{"compound": "gas-phase dissociation Si(iBu)Cl3 → Si(iBu)Cl2 + Cl", "method": "B2GP-PLYP-D3(BJ)//ωB97X-D3(BJ)", "remark": "not checked against measurements", "0 K bond dissociation energy [eV]": 4.70}
{"compound": "tetragonal (P42/nmc) HfO2 with Mg on 3.12% of the cation sites and compensating vacancies on 1.56% of the O sites", "system": "clamped to the polar phase's (111) plane at +2% biaxial strain, in its own lowest orientation, one quasi-random Hf31MgO63 cell", "method": "r2SCAN+rVV10", "remark": "the tetragonal cell is distorted, and is tetragonal only on average", "Mg effective coordination number": 4.7, "average bond length lav of Mg [Å]": 2.076, "Hf effective coordination number": 6.5, "average bond length lav of Hf [Å]": 2.128, "O effective coordination number": 3.3, "average bond length lav of O [Å]": 2.128}
{"compound": "Mo substituting for Si at the coincidence interface of tetragonal MoSi2(110) with Ta-terminated WC-type TaN(0001)", "system": "one antisite atom per 0.71 nm², matched at 4:9 surface cells, rotated by 0.1°, TaN strained by 2.8% and 2.5%", "method": "r2SCAN", "remark": "this method missed its lab check; an idealized interface, with no sites tried inside the TaN; the host has moments that may be an artifact; the conductor would break within itself first", "Rice–Wang change in the work of separation per antisite atom on the TaN fracture surface (negative if embrittling) [eV]": 1.25, "antisite-induced change in the work of separation per area, TaN fracture surface [J m-2]": 0.28}
{"compound": "single Ga-for-Co substitution 4.3 Å under the mixed Co–Si termination of CoSi(100)", "method": "RPBE on rescaled rev-vdW-DF2 geometries", "remark": "the same calculation in rev-vdW-DF2 missed its lab check on pure metals; the clean slab may be magnetic", "substitution energy ΔE_sub (Ga source: GaH3 gas minus 3/2 H2, Co sink: bulk ferromagnetic Co) [eV]": 1.32}
{"compound": "Si-O bond breaking by F⁻(aq) in SiO2 modeled as a SiF3-OSiH3 cluster", "system": "1 M etchant, 3 more waters treated explicitly, associative channel", "method": "ωB97M-V/C-PCM//B3LYP-D4", "remark": "this method missed its lab check; the change with temperature is unreliable; rough, as its top isn't a saddle", "log10 of the pseudo-first-order Eyring rate constant per bond in s⁻¹ at 80 °C and 1 mol/L etchant": 5.0}
{"compound": "gas-phase reaction e + Rh(PF3) → PF3⁺ + Rh + 2e", "method": "CCSD(T)//ωB97X-D3(BJ)", "remark": "not checked against measurements; a ground state's spin is unsure; an atom's spin-orbit lowering may be too small", "0 K thermochemical limit for the reaction [eV]": 13.57}
{"compound": "fragmentation SiI2CH3(a) → CH3(a) + SiI2(a) on (210)-oriented TiSi with silicon termination (axis convention b < c < a)", "method": "harmonic transition-state theory on r2SCAN+rVV10//rev-vdW-DF2", "remark": "the same calculation in rev-vdW-DF2 missed its lab check on barriers; further bonds break past the saddle", "log10 of the forward rate constant in s⁻¹ at 200 °C": -8.1, "log10 of the forward rate constant in s⁻¹ at 300 °C": -4.4, "log10 of the forward rate constant in s⁻¹ at 400 °C": -1.8}
{"compound": "gaseous Ti(NEtMe)2", "system": "name: bis(ethylmethylamido)titanium", "method": "binary-encounter-Bethe (BEB) theory on Hartree-Fock orbitals with an ωB97M-V threshold", "remark": "not checked against measurements; Hartree-Fock's electronic state may differ from DFT's", "Maxwellian electron-impact ionization rate coefficient at Te = 2 eV [m³/s]": 1.5e-15, "Maxwellian electron-impact ionization rate coefficient at Te = 3 eV [m³/s]": 7.6e-15, "Maxwellian electron-impact ionization rate coefficient at Te = 5 eV [m³/s]": 3.8e-14, "Maxwellian electron-impact ionization rate coefficient at Te = 10 eV [m³/s]": 1.8e-13}
{"compound": "NiAl", "space_group": "No. 221", "system": "off-center N_Ni", "method": "RPBE + defect scattering theory", "remark": "not checked against measurements", "residual resistivity per atomic percent in the dilute limit [μΩ cm per at.%]": 13.4}
{"compound": "hexagonal close-packed Ti", "system": "substitutional zirconium (Zr_Ti)", "method": "PBEsol", "remark": "this method missed its lab check", "formation energy relative to the unstrained crystal at -1.5% hydrostatic volume strain [meV]": 66, "formation energy relative to the unstrained crystal at +1.5% hydrostatic volume strain [meV]": -64, "formation energy relative to the unstrained crystal at -2% biaxial strain in the (001) plane [meV]": 100, "formation energy relative to the unstrained crystal at +2% biaxial strain in the (001) plane [meV]": -106, "formation energy relative to the unstrained crystal at -1% strain under [100] uniaxial stress [meV]": 14, "formation energy relative to the unstrained crystal at +1% strain under [100] uniaxial stress [meV]": -16}
{"compound": "amorphous In-Ga-Zn oxide (In:Ga:Zn = 1:1:4)", "system": "O atom (bonded to 2 In, 1 Ga and 1 Zn; 3.94 Å from the defect) at interstitial H (charge -1; as a hydroxyl; nearest metals Zn at 2.4 Å, Zn at 2.4 Å, Ga at 3.1 Å, In at 3.4 Å and Ga at 3.4 Å)", "method": "r2SCAN", "remark": "not checked against measurements; a learned potential made the glass; metals trap two of the electrons, and in HSE06 such forms are almost never as stable as charge +1; without the cell's charged background, about 0.2 eV higher per unit of positive charge; with the core hole its sign may differ", "initial-state chemical shift of the O 1s binding energy from its mean in the defect-free film [eV]": -0.17, "O 1s binding energy shift without final-state effects, relative to the same atom in the absence of the defect [eV]": 0.02}
{"compound": "the gas-phase ligand exchange AlH(CH3)2 + SiCl4 → AlH(CH3)Cl + SiCl3CH3", "method": "PBE0-D3(BJ)//ωB97X-D3(BJ)", "remark": "not checked against measurements", "activation enthalpy at 298 K relative to the separated reactants on the singlet surface [kJ/mol]": 67.2}